Calculated properties

## gas-phase EI fragmentation pathway S(O)H + e⁻ → SO + H⁺ + 2e⁻
B2GP-PLYP-D3(BJ)//ωB97X-D3(BJ) results
remark: not checked against measurements
reaction threshold energy from thermochemistry at 0 K: 15.91 eV